Formula; Space group; System; Functional; Result
Tl3YNp2Se6; C2/m; -; r²SCAN+rVV10; "electron effective mass mn* (density of states) 1.4 m₀; effective density of states in the conduction band at 300 K 4.1e+19 cm^-3; energy separation to the next conduction band of the same spin 0.14 eV; exchange splitting between the conduction band minima of the two spin channels 0.30 eV; effective hole mass 0.98 m₀; density-of-states mass md* for holes 1.3 m₀"
C7H6AgI2NS; P21/c; -; r²SCAN+rVV10; "occupation n_4d per Ag atom 9.9; DOS-weighted average of E − E_VBM over occupied Ag 4d states -2.62 eV; occupation n_2p per C atom 2.7; DOS-weighted average of E − E_VBM over occupied C 2p states -5.71 eV; occupation n_2p per N atom 3.0; DOS-weighted average of E − E_VBM over occupied N 2p states -7.61 eV"
Na2TlCrBr6; R3; -; r²SCAN+U+rVV10; net spin moment 0.30 μ_B/atom
Au2AsP2; C2/m; -; r2SCAN meta-GGA; atomic volume 20.1 Å3/atom
Mg2SnO4; P4122; -; r2SCAN meta-GGA; "mean Bader effective charge QB of Mg 1.75 e; mean Bader effective charge QB of Sn 2.52 e; mean Bader effective charge QB of O -1.51 e"
Os2OCl8; C2/m; -; r²SCAN+rVV10; largest magnetic moment from the spin density integrated over an atomic sphere 0.87 Bohr magnetons
Sr3Y2O6; I4/mmm; -; HSE06 hybrid DFT; theoretical energy gap 4.08 eV
Rb2CuVI6; C2; -; r²SCAN+U+rVV10; atomic volume 36.3 Å3/atom
K4CuSi2O7; P-1; -; HSE06 hybrid DFT; highest Cu on-site moment magnitude within atom-centered spheres 0.69 Bohr magnetons
ordered Mg2.5Zn0.5In2; P4/mmm; -; r2SCAN meta-GGA; "perceptual lightness L* 94; colour parameter a* -2; CIE 1976 b* coordinate 1; CIELAB chroma 3"
CsIn(CO3)2; R-3; -; r²SCAN shifted to the HSE06 gap; "refractive index n (λ → ∞) 1.62; electronic contribution to the dielectric constant 2.63; real part of the complex refractive index at 589 nm 1.64; long-wavelength Δn 0.145; Δn at 589 nm 0.154; Abbe number (νd) 56"
BiCoPa2O8; I-4; -; HSE06 hybrid DFT; "theoretical Eg (direct) 2.10 eV; theoretical Eg^SOC 2.03 eV"
KLi2Ga2Ge2; R-3m; -; r2SCAN meta-GGA; heat of formation -0.34 eV atom⁻¹
C12H8B2I2; C2/m; -; r²SCAN+rVV10; "mean Bader effective charge QB of C -0.27 e; mean Bader effective charge QB of H 0.06 e; mean Bader effective charge QB of B 1.74 e; mean Bader effective charge QB of I -0.37 e"
NbV2Al4; I4/mmm; -; r2SCAN meta-GGA; heat of formation -0.37 eV atom⁻¹
ZrFe2P2; I4/mmm; -; r2SCAN meta-GGA; "optical absorption per unit volume of a small spherical particle in water between 400 and 700 nm 14 μm²/μm³; optical absorption per unit volume of a small spherical particle in water between 700 and 1350 nm 6.4 μm²/μm³"
YRh4Ga2; Pnma; -; r2SCAN meta-GGA; "nearest-neighbour Rh–Ga distance 2.40 angstrom; nearest-neighbour Y–Rh distance 2.78 angstrom"
Fe2TaIn; Fm-3m; -; r2SCAN meta-GGA; "logarithmic volume derivative of the magnetic moment 1.39; bulk modulus 151 GPa"
C6H4BrNO3; P21/c; -; r²SCAN+rVV10; "me* (22° from a*) 1.3 m₀; effective mass of electrons along the crystallographic b axis 6.3 m₀; electron m* at 8° relative to [10−1] 22 m₀"
K3GaF6; P2_1/c; -; r2SCAN meta-GGA; "Bader volume averaged over K sites 19.4 Å³; Bader volume averaged over Ga sites 6.5 Å³; Bader volume averaged over F sites 16.1 Å³"
Y2Ru5InB2; P4/mbm; 99Ru Mössbauer spectrum; r2SCAN meta-GGA; mean IS (vs. metallic Ru) -0.31 mm/s
Ba2ZnSn; P2_1/m; -; r2SCAN meta-GGA; "Drude plasma energy ħΩ_p 0.76 eV; root-mean-square Fermi velocity 2.31 ×10⁵ m/s; ρ·λ 217 ×10⁻¹⁶ Ω m²; lowest Drude plasma frequency 0.56 eV; highest plasma frequency ωp in any direction 1.02 eV; best-axis ρλ 130 ×10⁻¹⁶ Ω m²"
ordered BI2Br; Pm; -; r²SCAN+rVV10; "Bader volume averaged over B sites 8.9 Å³; Bader volume averaged over I sites 46.9 Å³; Bader volume averaged over Br sites 40.8 Å³"
Ba3Ca2Ge2N6; C2/c; -; r2SCAN meta-GGA; "occupation n_2p per N atom 4.6; DOS-weighted average of E − E_VBM over occupied N 2p states -1.59 eV"
HfTiAl; P6_3/mmc; -; r2SCAN meta-GGA; "DOS(EF) (with SOC) 0.86 per eV per atom; cohesive energy with SOC 5.10 eV atom⁻¹"
BiMn(AsO4)2; I-4m2; -; r²SCAN+U; "ρλ along the worst axis 613 ×10⁻¹⁶ Ω m²; degree of transport spin polarisation 14 %"
La2Pt3GaSn4; P-4m2; -; r2SCAN meta-GGA; partial DOS of Sn 5p states at EF per eV and Sn atom 0.26
InCrO4F; C2/m; -; r2SCAN meta-GGA; "effective hole mass parallel to b 2.9 m₀; hole effective mass mh* at 2° from the (001) normal 3.4 m₀; hole effective mass at 2 degrees from the crystallographic a direction 12 m₀"
Ta6NbRu2; C2/m; -; r2SCAN meta-GGA; atomic volume 16.9 Å3/atom
MgCo2Ga; P4/mmm; -; r2SCAN meta-GGA; Fermi-level density of states 0.49 per eV per atom
ScRhF6; R-3; -; r2SCAN meta-GGA; "occupation n_3d per Sc atom 1.0; DOS-weighted average of E − E_VBM over occupied Sc 3d states -4.85 eV; occupation n_4d per Rh atom 7.0; DOS-weighted average of E − E_VBM over occupied Rh 4d states -1.74 eV; occupation n_2p per F atom 5.6; DOS-weighted average of E − E_VBM over occupied F 2p states -4.24 eV"
La2PdPt4Si3; P-4m2; -; r2SCAN meta-GGA; "nearest-neighbour Pt–Si distance 2.35 angstrom; nearest-neighbour Pd–Pt distance 2.62 angstrom; nearest-neighbour La–Pt distance 3.17 angstrom"